compound; case; theory; remark; initial-state O 1s core-level binding energy shift relative to the O average in the defect-free film [eV]; initial-state O 1s core-level binding energy shift relative to the same atom in the defect-free structure [eV]
a-InGaZnO4 (cooling rate 3 K/ps); "O atom (bonded to 2 In, 1 Ga and 1 Zn; to 2 In and 1 Ga without the defect; 3.02 Å from the defect) at interstitial H (charge -1; as a hydroxyl; nearest metals Zn at 2.4 Å, Ga at 2.5 Å, In at 2.6 Å, In at 2.7 Å and Zn at 3.0 Å)"; DFT-r2SCAN; "not checked against measurements; a learned potential made the glass; it may ionize in a larger cell; metals trap two of the electrons, and in HSE06 such forms are almost never as stable as charge +1; includes a lasting rearrangement of the glass; without the cell's charged background, about 0.2 eV higher per unit of positive charge; with the core hole its sign may differ"; 0.69; 0.57